Formula  Space group  Case  Theory  Remark  Result
bilayer of WSiGeN4 (N-Si-N-W-N-Ge-N from the bottom) with its upper layer shifted 5/12 of the cell's long diagonal from AbBcBbA AcCbCcA stacking  -  sites lettered from the bottom, anions in capitals, AbBcBbA BaAcAaB is at 1/3  r2SCAN+rVV10  not checked against measurements  energy of this stacking minus that of AbBcBbA BaAcAaB stacking 16.15 meV per unit cell; d$_{int}$ (distance between the layers' facing atomic planes) 2.907 Å; electrostatic potential step Δφ across the slab (vacuum above minus below) -1047.2 mV
SiC  F$\bar{4}$3m, #216  under uniaxial tension along [210], all other stress components relaxed  r²SCAN  -  d(Si–C) of the most stretched bond at tensile strain ε = 12.5% 1.997 Å; d(Si–C) of the most stretched bond at tensile strain ε = 15% 2.025 Å; d(Si–C) of the most stretched bond at tensile strain ε = 17.5% 2.055 Å; d(Si–C) of the most stretched bond at tensile strain ε = 20% 2.086 Å; d(Si–C) of the most stretched bond at tensile strain ε = 22.5% 2.117 Å; d(Si–C) of the most stretched bond at tensile strain ε = 25% 2.148 Å
ZrC  Fm-3m  Ni migration by the vacancy mechanism, on Zr's site, paired with a vacancy of Zr  RPBE on r2SCAN geometries  not checked against measurements; a lower path may be missing; activation energies built on it missed their lab check  activation energy for migration in three dimensions 4.57 eV; highest saddle-point energy for solute jumps, relative to the most stable solute–vacancy pair 3.62 eV
an extra He atom in amorphous Ta2N  -  in one cell, at the most stable site, with nearby atoms Ta 1.98, N 2.37, Ta 2.50 Å away, without zero-point energy  RPBE on rescaled r2SCAN geometries  not checked against measurements; a most stable site has a host atom moved to another place, and a lower one may have been missed; a learned potential made the glass  E$_s$ at the lowest-energy site per atom, relative to gas-phase He 1.45 eV
second transition state in the aqueous cleavage of the Si-O bond of Si(CH$_3$)$_2$(OH)-OSi(OH)$_3$ (a low-k organosilicate cluster model) by H$_2$F$_3$⁻  -  3 further explicit waters, etchant at 1 mol/L, associative path; at this point: Si-O breaks  B3LYP-D4/C-PCM  -  r(Si–O_leaving) 2.245 Å; absolute value of the imaginary frequency 71 cm^-1
unmodified iridium (111)  -  ordered monolayer of the thiol C2H6S (R-SH → RS* + ½ H2, R = ethyl)  BEEF-vdW on rev-vdW-DF2 geometries  not checked against measurements; a thicker slab probably binds a little more strongly; a small difference, which magnifies errors  ΔE per added molecule (3.93 → 4.49 molecules/nm², ΔE < 0 favorable) -1.0 eV; ΔE per added molecule (4.49 → 5.24 molecules/nm², ΔE < 0 favorable) -1.1 eV
α-quartz SiO$_2$(0001) (9.7 geminal silanols per nm²) with 9.7 OH per nm² replaced by Cl  -  one impact of a neutral 50 eV Ar atom, 0° incidence, line of flight 1.93 Å from Cl located 0.7 Å above the top and 0.54 Å from O located 1.4 Å under the top, surface temperature 0 K  r2SCAN molecular dynamics  the slab is thin for this impact; one trajectory, not a mean  maximum depth d$_{max}$ of Ar below the topmost host atom (negative above it) 3.75 Å
rhombohedral YOF  R$\bar{3}$m, #166  As replacing O (As$_{\mathrm{O}}$)  HSE06  a charge may not be stable; not checked against measurements  PL FWHM (300 K, hole capture, initial charge -1) 0.61 eV